Computed values

With HSE06+D3(BJ), we obtain for the neutral Se vacancy (VSe) (site 2 of 5) in Nb2Se9 (C2/c) (periodic cell with 44 atoms) a theoretical maximum gap around the Fermi energy of 0.806 eV and a theoretical HOMO-LUMO gap of 0.806 eV.
Calculations on Sb incorporated on the P sublattice (SbP) in GaPO2S2 (P1) (1 in every 6 substituted) with mTASK yield a theoretical maximum gap around the Fermi energy of 3.509 eV and a theoretical HOMO-LUMO gap of 3.509 eV.
Calculations on a neutral Li interstitial (Li_i) in PbCdZn6Se8 (P-42m) (periodic cell with 32 atoms) with DFT-HSE06 yield a theoretical maximum gap around the Fermi energy of 0.894 eV and a theoretical HOMO-LUMO gap of 0.000 eV.
Calculations on the neutral O vacancy (VO) (site 1 of 3) in theta-Al2O3 (periodic cell with 30 atoms) with mBJ yield a theoretical maximum gap around the Fermi energy of 5.222 eV and a theoretical HOMO-LUMO gap of 5.222 eV. Measurements on undoped Al2O3 (θ, C2/m) find a band gap of 7.4 eV.
Calculations on S incorporated on the Se sublattice (SSe) in a sheet of TeSe2 (1 in every 24 substituted) with HISS yield a theoretical maximum gap around the Fermi energy of 1.064 eV and a theoretical HOMO-LUMO gap of 1.064 eV.
Calculations on a neutral Se vacancy (site 2 of 3) in a sheet of Hf2Pt2S3Se5 (36-atom cell) with DFT-HSE06 yield a theoretical maximum gap around the Fermi energy of 1.305 eV and a theoretical HOMO-LUMO gap of 1.305 eV.
Calculations on Ir incorporated on the Co sublattice (IrCo) in LiCoC4O4 (P-43m) (1 in every 4 substituted) with DFT-HSE06 yield a theoretical maximum gap around the Fermi energy of 4.878 eV and a theoretical HOMO-LUMO gap of 4.878 eV.
With r2SCAN0, we obtain for N incorporated on the S sublattice (NS) (site 3 of 5) in Rb4In2S5 (P-1) (with 10% nitrogen) a theoretical maximum gap around the Fermi energy of 3.473 eV, a theoretical HOMO-LUMO gap of 3.473 eV, a net magnetic moment of the simulation cell (spin only) of 1 Bohr magnetons and a maximum local spin moment of 0.620 Bohr magnetons.